DFT results

We ran DFT (PBEsol) on Nb32Ge15B (space group No. 8) and found that its bulk modulus B is 194 GPa.

When Y5TaWO12 (space group No. 5) is calculated with r2SCAN meta-GGA, the bulk modulus B is 168 GPa.